DFT results

Crystal	Symmetry	System	Functional	Remark	Result
Zn4SeS3	P-43m, no. 215	Ru atom occupying a Zn lattice site, an ordered alloy	HSE06	less sure for a partly filled d or f shell; the host's gap may be too narrow	(+2/+1) thermodynamic transition level above the valence band edge 0.48 eV; (+2/+1) thermodynamic transition level below the conduction band edge 2.56 eV; (+1/0) thermodynamic transition level above the valence band edge 1.11 eV; (+1/0) thermodynamic transition level below the conduction band edge 1.93 eV; (0/-1) thermodynamic transition level above the valence band edge 2.06 eV; (0/-1) thermodynamic transition level below the conduction band edge 0.97 eV
(Ni_WV_Se) pair in suspended monolayer 2H-WSe2	-	-	r²SCAN+rVV10 + spin-orbit coupling	such values missed their lab check	(+1/0) thermodynamic transition level above the valence band edge -0.08 eV; (+1/0) thermodynamic transition level below the conduction band edge 1.49 eV; absolute (+1/0) transition level (vacuum level = 0) -5.17 eV; (0/-1) thermodynamic transition level above the valence band edge 0.88 eV; (0/-1) thermodynamic transition level below the conduction band edge 0.54 eV; absolute (0/-1) transition level (vacuum level = 0) -4.21 eV
tetragonal barium titanium oxide	-	Sr atom occupying a Ti lattice site	DD-RSH-CAM	the perfect host is probably unstable at 0 K	(0/-2) thermodynamic transition level above the valence band edge 1.28 eV; (0/-2) thermodynamic transition level below the conduction band edge 3.03 eV
3C-SiC	F-43m	interstitial Si, net spin 1 μB at charge +1 and 0 μB at charge 0	r²SCAN	one charge is never the lowest (negative U); this method missed its lab check	(+1/0) thermodynamic transition level above the valence band edge 1.12 eV; (+1/0) thermodynamic transition level below the conduction band edge 0.60 eV
Al_W in free-standing monolayer 2H-WS2	-	-	HSE06	a charge is only barely stable; such values missed their lab check	(-1/-2) thermodynamic transition level above the valence band edge 2.24 eV; (-1/-2) thermodynamic transition level below the conduction band edge 0.12 eV; absolute (-1/-2) transition level (vacuum level = 0) -3.88 eV
2H-aluminium nitride	-	Ta atom occupying an Al lattice site, net spin 0 μB at charge +2 and 1 μB at charge +1	r²SCAN	this method missed its lab check	(+2/+1) thermodynamic transition level above the valence band edge 2.85 eV; (+2/+1) thermodynamic transition level below the conduction band edge 2.05 eV
hexagonal lanthanum(III) oxide	-	Cu atom occupying a La lattice site, net spin 1 μB at charge +1 and 0 μB at charge 0	HSE06	it has rearranged away from the named sites; the same atoms are lower as another defect; the host itself traps this carrier about as well	(+1/0) thermodynamic transition level above the valence band edge 0.66 eV; (+1/0) thermodynamic transition level below the conduction band edge 4.58 eV
Pt adatom defect on a suspended 1T-ZrS2 monolayer	-	-	rev-vdW-DF2	one charge is never the lowest in HSE06 (negative U); such values missed their lab check	(+1/0) thermodynamic transition level above the valence band edge 0.00 eV; (+1/0) thermodynamic transition level below the conduction band edge 1.14 eV; absolute (+1/0) transition level (vacuum level = 0) -6.60 eV